Calculated properties

At the r2SCAN meta-GGA level, the O-S pair (O off-centre on a vacant Ir site and S off-centre on a vacant Ir site) in Ir [Fm-3m] (108-site supercell) (remark: the two sharing one site, which wasn't tried, may be lower) shows a O-S distance (in the most stable configuration found) of 2.82 Å.